At the DFT (PBEsol) level, LiIrSn4 (I4/mcm) (r2SCAN structure) shows a Sharvin conductance per unit area through the (001) plane of 0.287 ×10¹⁵ S/m², a Sharvin conductance per unit area through the (100) plane of 0.133 ×10¹⁵ S/m², a Sharvin conductance per unit area through the (110) plane of 0.139 ×10¹⁵ S/m², a Sharvin conductance per unit area through the (101) plane of 0.199 ×10¹⁵ S/m² and a Sharvin conductance per unit area through the (111) plane of 0.181 ×10¹⁵ S/m². According to DFT (r2SCAN), LaPd2Ga3 (No. 191) (r2SCAN-optimized geometry) has a Sharvin conductance per unit area through the (0001) plane of 0.430 ×10¹⁵ S/m², a Sharvin conductance per unit area through the (10-10) plane of 0.633 ×10¹⁵ S/m², a Sharvin conductance per unit area through the (11-20) plane of 0.652 ×10¹⁵ S/m² and a Sharvin conductance per unit area through the (10-11) plane of 0.598 ×10¹⁵ S/m². According to RPBE, CaF2-type NiSi2 (remark: not checked against measurements) has a Sharvin conductance per unit area through the (001) plane of 0.562 ×10¹⁵ S/m², a Sharvin conductance per unit area through the (110) plane of 0.588 ×10¹⁵ S/m², a Sharvin conductance per unit area through the (111) plane of 0.626 ×10¹⁵ S/m² and a ballistic conductance per area, mean over all planes of 0.597 ×10¹⁵ S/m². According to hybrid DFT (HSE06), Li2Pt (No. 191) (remark: not checked against measurements; the lattice has imaginary phonons at 295 K in one or more functionals) has a Sharvin conductance per unit area through the (0001) plane of 0.861 ×10¹⁵ S/m², a Sharvin conductance per unit area through the (10-10) plane of 0.336 ×10¹⁵ S/m², a Sharvin conductance per unit area through the (11-20) plane of 0.326 ×10¹⁵ S/m², a Sharvin conductance per unit area through the (10-11) plane of 0.722 ×10¹⁵ S/m² and a ballistic conductance per area, mean over all planes of 0.563 ×10¹⁵ S/m². According to DFT (PBEsol), Ba2Cd3Bi4 (Cmce) (r2SCAN structure, axes a < c < b) (remark: without dispersion, so weakly bound layers or chains may lie too far apart) has a Sharvin conductance per unit area through the (111) plane of 0.251 ×10¹⁵ S/m². According to DFT (PBEsol), Pd5AlI2 (No. 139) (r2SCAN-optimized geometry) (remark: without dispersion, so weakly bound layers or chains may lie too far apart) has a Sharvin conductance per unit area through the (001) plane of 0.0773 ×10¹⁵ S/m², a Sharvin conductance per unit area through the (100) plane of 0.201 ×10¹⁵ S/m², a Sharvin conductance per unit area through the (110) plane of 0.243 ×10¹⁵ S/m², a Sharvin conductance per unit area through the (101) plane of 0.199 ×10¹⁵ S/m² and a Sharvin conductance per unit area through the (111) plane of 0.241 ×10¹⁵ S/m². At the hybrid DFT (HSE06) level, CaSn (Cmcm) (r2SCAN structure, axes c < a < b) shows a Sharvin conductance per unit area through the (001) plane of 0.260 ×10¹⁵ S/m², a Sharvin conductance per unit area through the (100) plane of 0.223 ×10¹⁵ S/m², a Sharvin conductance per unit area through the (010) plane of 0.180 ×10¹⁵ S/m², a Sharvin conductance per unit area through the (110) plane of 0.227 ×10¹⁵ S/m², a Sharvin conductance per unit area through the (101) plane of 0.256 ×10¹⁵ S/m² and a Sharvin conductance per unit area through the (011) plane of 0.251 ×10¹⁵ S/m². At the hybrid DFT (HSE06) level, LiPt (No. 187) (remark: not checked against measurements) shows a Sharvin conductance per unit area through the (0001) plane of 0.256 ×10¹⁵ S/m², a Sharvin conductance per unit area through the (10-10) plane of 0.908 ×10¹⁵ S/m², a Sharvin conductance per unit area through the (11-20) plane of 0.956 ×10¹⁵ S/m², a Sharvin conductance per unit area through the (10-11) plane of 0.813 ×10¹⁵ S/m² and a ballistic conductance per area, mean over all planes of 0.780 ×10¹⁵ S/m².